| formula | space group | theory | result |
|---|---|---|---|
| MgVB₄ | P6/mmm | DFT-r2SCAN | unscreened plasma energy of free electrons 3.95 eV; lowest plasmon 7.40 eV; sunlight absorbed by an opaque piece 50 %; daylight through a 10 nm film 37 %; mean interband ε2 from 800 to 2500 nm 21 |
| SnGe(PO₄)₂ | C2/m | DFT-r2SCAN | electrons per atom (filled shells, Ge 4p) 1.0; band centre from the valence band top (filled shells, Ge 4p) -7.18 eV; electrons per atom (filled shells, P 3p) 1.1; band centre from the valence band top (filled shells, P 3p) -5.76 eV; electrons per atom (filled shells, O 2p) 5.0; band centre from the valence band top (filled shells, O 2p) -3.47 eV |
| Na(BF₄)₂ | C2/m | r2SCAN+rVV10 | hole mass (along b) 2.8 m_e; hole mass (at 2° from a) 27 m_e |
| BaPtBi | C2/m | r2SCAN+rVV10 | states at the Fermi level 0.48 per eV per atom |
| SrTiIr₂Al | I4̄m2 | DFT-r2SCAN | states at the Fermi level per eV per atom of its element (Sr 4d) 0.33; states at the Fermi level per eV per atom of its element (Ti 3d) 0.81; states at the Fermi level per eV per atom of its element (Ir 5d) 0.24; states at the Fermi level per eV per atom of its element (Al 3p) 0.26 |
| La₁₀Sn₄N₃ | I4/mmm | DFT-r2SCAN | absorption of a small sphere in water (400 to 700 nm) 18 μm²/μm³; absorption of a small sphere in water (700 to 1350 nm) 8.0 μm²/μm³ |
| BaPd₂Bi₂ | P2₁/m | r2SCAN+rVV10 | plasma frequency 3.94 eV; rms Fermi velocity 5.60 ×10⁵ m/s; resistivity times mean free path 18.9 ×10⁻¹⁶ Ω m²; lowest plasma frequency 2.34 eV; highest plasma frequency 4.58 eV; resistivity times mean free path along best axis 14.4 ×10⁻¹⁶ Ω m² |
| Y₂ZnAl₂ | Immm | DFT-r2SCAN | nearest neighbours (Zn–Al) 2.55 Å; nearest neighbours (Y–Al) 3.14 Å |